DFT results

Calculations on the complex formed by a titanium atom occupying a hafnium lattice site and a carbon atom occupying an oxygen lattice site in monoclinic hafnium dioxide (charge -2, on the O site with 4 Hf at 2.14 to 2.25 Å, atom: Hf with 6 O at 2.06 to 2.27 Å and 1 C at 2.17 Å, 2.2 Å from the defect) with PBEsol ΔSCF on r2SCAN geometries (remark: such values missed their lab check, which had only other elements; the frozen core may make Hf's shifts 10 to 20% too large) yield a core-level Hf 4f binding-energy shift (relative to the perfect crystal) of -1.14 eV.